First-principles data

1. tetragonal CoO (P4_2/mmc, #131), on the lattice of PdO: HSE06 highest spin magnetic moment among all atomic sites 2.584 Bohr magnetons; vs measured: unstrained CoO (NaCl type, Fm-3m): ordered moment = 3.8 μB (for Co, extrapolated to 0 K)
2. cubic Cs2AgCoF6 (Fm-3m, #225): LDA (remark: doubtful: the average over energy may be far from the value at the Fermi level itself, and can even change the other way) electronic density of states near the Fermi level (within about 0.2 eV) 0.991 states/eV per atom